First-principles data

| Compound | Case | Theory | Remark | ¹⁷O NMR quadrupolar coupling parameter C_Q [MHz] |
|---|---|---|---|---|
| amorphous InGaZnO4 of low density (5.53 g/cm³) | O atom (bonded to 2 In and 1 Zn at 1.96 to 2.12 Å), defect-free, quenched sample 8 | LAK on r2SCAN geometries | such values missed their lab check; a learned potential made the glass | -3.64 |